Calculated properties

Task: estimate the r²SCAN result for an In atom (neighbours O at 2.17, 2.23, 2.23, 2.26, 2.27, 2.28 and 2.42 Å; nearest metal Ga at 3.07 Å; 4.16 Å from the defect) at an O vacancy (charge +1; the missing O was bonded to 1 In, 1 Ga and 1 Zn; nearest metals Zn at 1.8 Å, In at 1.9 Å, Ga at 2.4 Å, Zn at 3.0 Å and In at 3.3 Å) in In-Ga-Zn oxide (amorphous, 2:1:2 metal atomic ratio) (remark: not checked against measurements; a learned potential made the glass; this method's Ga and In couplings were 30 to 70% too small in two measured radicals; the isotropic part lacks core polarization; this form is never the stable one in HSE06).
Answer: A_iso(¹¹⁵In) 57.8 MHz, smallest-magnitude principal value of the ¹¹⁵In hyperfine tensor 56.5 MHz, principal ¹¹⁵In hyperfine coupling constant of intermediate magnitude 56.7 MHz and ¹¹⁵In A-tensor principal value (largest by absolute value) 60.2 MHz

Task: estimate the r²SCAN+rVV10 result for Mg/Hf co-substituted wurtzite Al0.75Sc0.25N with cation-site fractions of 8.33% Mg and 8.33% Hf (relaxed lattice parameters and positions (zero stress), one Al28Sc12Hf4Mg4N48 SQS, no configurational averaging).
Answer: volume per cation site 23.50 Å³, lattice constant ratio (c/a) 1.514 and internal parameter u averaged over the cell 0.3982

Task: estimate the r²SCAN+rVV10 result for Ir_6/α-MoO3(010) (clean surface) (minimum-energy configuration found, non-reacted with the surface) (remark: this method missed its lab check).
Answer: binding energy per atom relative to isolated adatoms (positive = bound) 0.75 eV, energy cost of splitting off one atom as an isolated adatom 0.78 eV, formation energy per atom with respect to bulk metal 2.53 eV, E_bind per atom, free-atom reference (positive = stable) 5.05 eV and energy to split into supported clusters of 3 and 3 atoms 1.93 eV

Q: What does r²SCAN on r²SCAN+rVV10 geometries give for a Si atom (bonded to 3 H and N, and to O of the surface) of intact adsorbed trisilylamine on bare (100) face of MgO (adsorbed at an areal density of 0.71/nm²) (remark: at best metastable, as a reacted form is lower)?
A: The Bader effective charge of silicon in the ground state is 2.87 e, the Bader atomic charge q(Si) in the core-hole final state, hole charge counted is 2.30 e and the gain in QTAIM electron population of the adsorbate due to the core hole (exaggerates the charge transfer) is 0.30.

Q: What does HSE give for amorphous InGaZnO4 (quenching rate = 270 K/ps) with one O atom replaced by N (site: O, original bond lengths: O–Ga 1.90 and 2.04 Å, O–In 2.12 and 2.30 Å) (remark: a learned potential made the glass; not checked against measurements, and a related check on crystals missed; one site in one model)?
A: The reaction energy E_r for occupying the vacant O site from ½N2 (charge state going from 0 to -1, electron chemical potential at the CBM, negative if downhill) is 0.17 eV and the reaction energy E_r for occupying the vacant O site from ½N2 (charge state going from +2 to -1, electron chemical potential at the CBM, negative if downhill) is 1.31 eV.

Task: estimate the r²SCAN result for Ni on N's site in TiN in Fm-3m (rich limits set by the pure elements or spontaneous vacancies, ignoring other compounds) (remark: not checked against measurements).
Answer: E_sol(Ni), Ti-rich, μ_Ni = E_bulk(Ni) 2.60 eV and E_sol(Ni), N-rich, μ_Ni = E_bulk(Ni) 4.82 eV

Task: estimate the RPBE//rev-vdW-DF2 result for MoOCl4(ads) on Zn-precovered Mo(110) with an Zn areal density of 14.3 × 10^14 cm⁻² (surface cell area 1.12 nm²) (remark: the same calculation in rev-vdW-DF2 missed its lab check on clean surfaces).
Answer: adsorption energy, with more negative values meaning stronger binding -1.00 eV

Task: estimate the r²SCAN+rVV10 result for the polar Pca2₁ phase of ZrO2 with 6.25 cat.% Ce ((001)-oriented film at -2% biaxial strain, single Zr30Ce2O64 special quasirandom structure).
Answer: mean Born dynamical charge of Ce 5.56 e, mean Born dynamical charge of Zr 5.41 e and mean Born dynamical charge of O -2.71 e

Q: What does HSE06-D3(BJ)//r²SCAN+rVV10 with a ωB97M-V cluster correction give for the etch step Cl2(g) → Cl (held as an anion, near the surface but with no covalent bond to it) + Cl (on the site's own Si and its neighbour Ge), with the surface's Si-Ge (the named bond) parted (the first reaction of Cl2 near the Si-Ge dimer bond of (*Ge)2(*GeCl)SiCl; Ge in place of three of the site's Si neighbours) on Si(100)-(2×1), with one Cl on each dimer atom (1.18 nm² cell) (remark: not checked against measurements)?
A: The adsorption energy E_ads prior to reaction, with negative values for exothermic adsorption is -0.18 eV and the reaction energy from the separated reactants to the product is 0.31 eV.

Task: estimate the HSE06-D3(BJ)//r²SCAN+rVV10 result for the reaction O-H* + Ru(EtCp)2 → O-Ru(EtCp)* + EtCpH (Ru(EtCp)2 = bis(ethylcyclopentadienyl)ruthenium) at a full inhibitor layer of (3-aminopropyl)triethoxysilane (bound by APTES + H* → SiC7H18NO2* + C2H6O; 1.4 per nm²), less one molecule per cell, on amorphous SiO2 with 4.1 OH per nm² (1.45 nm² cell) (remark: not checked against measurements; one patch of a glass that a learned potential made; the slab has a lower form).
Answer: saddle-point energy relative to the isolated reactants 1.34 eV, transition-state energy relative to the adsorbed state 2.57 eV, adsorbed-product state energy with respect to the isolated reactants 0.45 eV and overall reaction energy, separated reactants to separated products 1.87 eV

Q: What does HSE give for interstitial cobalt (Co_i) in hexagonal BN (remark: a lower state may be missing; a charge may not be stable; this method missed its lab check)?
A: The most positive thermodynamically stable charge state is 2 e.

Task: estimate the r²SCAN-D4/SMD//B3LYP-D4 with 12 explicit outer waters result for the acid dissociation [Mn(HO2)(H2O)5]⁺ ⇌ [Mn(HO2)(OH)(H2O)4] + H⁺ in water (ligand, in any protonation state: peroxide) (remark: the same calculation in ωB97M-V/SMD missed its lab check; the method's mean absolute error on like measurements is 2.6 log units).
Answer: acid ionization constant (pK_a) at 25 °C 6.4